Simulation summary

Crystal & Symmetry & Theory & Result \\
\hline
zinc antimonite & Pbcm & r2SCAN+rVV10 & density ρ 5.65 g/cm³; signed distance to the hull of all other phases (positive above) 49 meV/atom; E$_{coh}$ per atom 4.11 eV/atom \\
Mn$_2$FeVN$_4$ & P4/mmm & r2SCAN & density ρ 6.25 g/cm³; signed distance to the hull of all other phases (positive above) 98 meV/atom; E$_{coh}$ per atom 4.94 eV/atom; density of states at the Fermi energy 0.50 per eV per atom \\
KNbSe$_2$ & P6$_3$/mmc & r2SCAN+rVV10 & density ρ 5.33 g/cm³; signed distance to the hull of all other phases (positive above) 7 meV/atom; E$_{coh}$ per atom 4.47 eV/atom \\
LiTlBaMgMoO$_4$(PO$_4$)$_2$ & P-3 & r2SCAN+rVV10 & density ρ 4.98 g/cm³; signed distance to the hull of all other phases (positive above) 67 meV/atom; E$_{coh}$ per atom 5.33 eV/atom \\
lanthanum orthotantalate & I4$_1$/a & r2SCAN & density ρ 7.51 g/cm³; signed distance to the hull of all other phases (positive above) 13 meV/atom; E$_{coh}$ per atom 7.38 eV/atom \\
ErAgSn & P6$_3$mc & r2SCAN & density ρ 9.40 g/cm³; signed distance to the hull of all other phases (positive above) -89 meV/atom; density of states at the Fermi energy 0.12 per eV per atom \\
MoRe$_{16}$OsAs$_{42}$ & Cm & rev-vdW-DF2 & density ρ 10.34 g/cm³; signed distance to the hull of all other phases (positive above) 8 meV/atom; density of states at the Fermi energy 0.44 per eV per atom \\
RbThAgPo$_3$ & Cmcm & r2SCAN+rVV10 & density ρ 7.89 g/cm³; signed distance to the hull of all other phases (positive above) -23 meV/atom; E$_{coh}$ per atom 3.86 eV/atom \\
L12 TiCo$_3$ & Pm-3m & r2SCAN & density ρ 8.08 g/cm³; signed distance to the hull of all other phases (positive above) 47 meV/atom; E$_{coh}$ per atom 4.88 eV/atom; density of states at the Fermi energy 0.85 per eV per atom \\
GaTi$_4$O$_3$ & P-3m1 & r2SCAN & density ρ 4.94 g/cm³; E$_{coh}$ per atom 5.70 eV/atom; density of states at the Fermi energy 0.374 per eV per atom \\
MnAl$_2$B & Pmmn & r2SCAN & density ρ 4.14 g/cm³; signed distance to the hull of all other phases (positive above) 44 meV/atom; E$_{coh}$ per atom 4.36 eV/atom; density of states at the Fermi energy 0.36 per eV per atom \\
LaGaTe2 & P21/m & r2SCAN & density ρ 6.43 g/cm³; signed distance to the hull of all other phases (positive above) 39 meV/atom; E$_{coh}$ per atom 4.08 eV/atom \\